Simulation summary

Q: What does MACE-MPA-0 (machine-learned potential) give for Ti7In4 [#166] (uniaxial ε_[0001] = +1%, ε_⊥ = 0)?
A: The energy relative to the unstrained cell is 1.030 meV/atom and the uniaxial stress, positive in tension is 1.691 GPa.

Task: estimate the PET-OMat-S (machine-learned potential) result for ZnGa2Se4 [#227] (uniaxially strained by -1.5% along [110]).
Answer: energy relative to the unstrained cell 1.069 meV/atom and uniaxial stress, positive in tension -0.987 GPa

Task: estimate the PET-OMAD-S (machine-learned potential) result for ordered Ga0.2In0.6Al0.2N [#160] (uniaxially strained by -1.5% along [11-20]).
Answer: energy relative to the unstrained cell 1.727 meV/atom and uniaxial stress, positive in tension -2.707 GPa

Task: estimate the MEAM (force field) result for Co3Ni [#187] ((0001) plane strained biaxially by +1%, remaining dimensions unchanged).
Answer: energy relative to the unstrained cell 3.197 meV/atom and mean in-plane stress, positive in tension 4.520 GPa

Q: What does rVV10 give for C4H10N2S4 [P21/c] (+4.5% shear strain between [010] and [001])?
A: The energy relative to the unstrained cell is 1.225 meV/atom and the shear stress is 0.701 GPa.

Task: estimate the GGA-PBEsol result for InSbF6 [#12] (uniaxial ε_[100] = +3%, ε_⊥ = 0).
Answer: energy relative to the unstrained cell 0.358 meV/atom and uniaxial stress, positive in tension 0.840 GPa

Q: What does PET-OMat-S (machine-learned potential) give for Rb2TiBrCl5 [#107] (uniaxially strained by +0.75% along [110])?
A: The energy relative to the unstrained cell is 0.052 meV/atom and the uniaxial stress, positive in tension is 0.071 GPa.

Q: What does MACE-MPA-0+D3(BJ) (machine-learned potential) give for ScInTe3 [Cmc21] (-4.5% uniaxial strain along [100])?
A: The energy relative to the unstrained cell is 9.408 meV/atom and the uniaxial stress, positive in tension is -2.075 GPa.

Q: What does MACE-MPA-0+D3(BJ) (machine-learned potential) give for Sr3Bi2Se6 [R-3m] (+2.4% uniaxial strain along [1-100])?
A: The energy relative to the unstrained cell is 3.014 meV/atom and the uniaxial stress, positive in tension is 1.395 GPa.

Q: What does GGA-PBEsol give for Nb5Mn4Ru [#123] (+2% biaxial strain parallel to (001))?
A: The energy relative to the unstrained cell is 15.41 meV/atom and the mean in-plane stress, positive in tension is 8.839 GPa.

Task: estimate the MACE-MPA-0 (machine-learned potential) result for Ba3Sn2O7 [#65] (-1.6% biaxial strain parallel to (100)).
Answer: energy relative to the unstrained cell 3.262 meV/atom and mean in-plane stress, positive in tension -1.989 GPa

Task: estimate the MACE-MPA-0 (machine-learned potential) result for ordered Ga0.5Al1.5NP [#156] (+0.75% biaxial strain parallel to (11-20)).
Answer: energy relative to the unstrained cell 1.011 meV/atom and mean in-plane stress, positive in tension 1.380 GPa